Simulation summary

Calculations on the Cr₂GaSe₈V₂(110) surface in Imm2 (slab thickness = 5.0 Å) with DFT (r2SCAN) yield an E_vac − E_CBM of 5.4 eV.

With hybrid DFT (HSE06), we obtain for the AlPt₅(010) surface in Cmmm (slab thickness = 5.8 Å) (remark: doubtful: it includes the strain energy of another functional's geometry) a γ_surf of 1.8 J/m².